## a-Al0.62Zr0.24Mg0.14O1.55
r2SCAN with HSE06's shift results
remark: a learned potential made the glass
calculated Tauc optical gap: 5.52 eV
refractive index (633 nm): 1.816

## a-Hf0.78Mg0.22Ox
r2SCAN with HSE06's shift results
remark: a learned potential made the glass
calculated Tauc optical gap: 5.58 eV
refractive index (633 nm): 2.037

## a-Hf0.62Al0.27La0.11O1.81
DFT (r2SCAN) results
remark: a learned potential made the glass
static relative permittivity: 17.1

## Co0.85Nb0.15 amorphous alloy
DFT (r2SCAN) results
remark: a learned potential made the glass
mass density (ρ): 8.918 g cm⁻³
mean coordination number: 12.6
mean bond distance: 2.575 Å
energy of formation ΔE_f: 0.0811 eV atom⁻¹

## a-La0.55Al0.45Ox
r2SCAN+rVV10 results
remark: a learned potential made the glass
mass density (ρ): 5.094 g cm⁻³
Young's modulus of elasticity: 89.9 GPa
mean number of nearest neighbours around a cation: 5.58
mean bond distance: 2.252 Å
energy of formation ΔE_f: -3.51 eV atom⁻¹

## amorphous In62Si26Zn12 oxide
DFT (r2SCAN) results
remark: a learned potential made the glass
static relative permittivity: 11.7

## a-As0.37S0.32Ge0.31
DFT (r2SCAN) results
remark: a learned potential made the glass
static relative permittivity: 14.8

## a-Te0.69As0.31
r2SCAN+rVV10 results
remark: a learned potential made the glass
mass density (ρ): 5.526 g cm⁻³
Young's modulus of elasticity: 20.7 GPa
mean coordination number: 2.43
mean bond distance: 2.709 Å
energy of formation ΔE_f: 0.122 eV atom⁻¹

## a-Y0.31Si0.24Zr0.24Hf0.21O1.85
r2SCAN with HSE06's shift results
remark: a learned potential made the glass
calculated Tauc optical gap: 5.57 eV
refractive index (633 nm): 1.948

## amorphous silicon aluminum oxynitride (Si0.57Al0.43O1.007N0.519)
r2SCAN with HSE06's shift results
remark: a learned potential made the glass
calculated Tauc optical gap: 5.15 eV
refractive index (633 nm): 1.748

## amorphous As8Se92
r2SCAN+rVV10 results
remark: a learned potential made the glass
mass density (ρ): 4.208 g cm⁻³
Young's modulus of elasticity: 11.5 GPa
mean coordination number: 2.08
mean bond distance: 2.371 Å
energy of formation ΔE_f: 0.0679 eV atom⁻¹

## amorphous Ti50Zr50 oxide
DFT (r2SCAN) results
remark: a learned potential made the glass
static relative permittivity: 26.9

## amorphous Hf65Mg27Sr8 oxynitride with 6% N
r2SCAN with HSE06's shift results
remark: a learned potential made the glass
calculated Tauc optical gap: 4.55 eV
refractive index (633 nm): 2.019

## a-B0.7Al0.3Ox
r2SCAN with HSE06's shift results
remark: a learned potential made the glass
calculated Tauc optical gap: 7.32 eV
refractive index (633 nm): 1.525

## amorphous Al65B35 oxynitride with 42% N
DFT (r2SCAN) results
remark: a learned potential made the glass
static relative permittivity: 7.99

## a-Hf0.65Al0.35O1.82
r2SCAN+rVV10 results
remark: a learned potential made the glass
mass density (ρ): 7.683 g cm⁻³
Young's modulus of elasticity: 156 GPa
mean number of nearest neighbours around a cation: 5.75
mean bond distance: 2.020 Å
energy of formation ΔE_f: -3.56 eV atom⁻¹